Calculated properties

ordered Rb0.5Na1.5PdC2 [P21/m] by r²SCAN+rVV10 → G 19.3 GPa, modulus of elasticity 50.8 GPa
Y3V2N6 [I4/mmm] by r2SCAN → incompressibility 191 GPa
Mn3WO6 [R3] by r²SCAN+U+rVV10 → formation enthalpy -2.1 eV atom⁻¹
SrYb3O4 [Pm-3m] by r2SCAN → mean atomic volume 15 Å³ per atom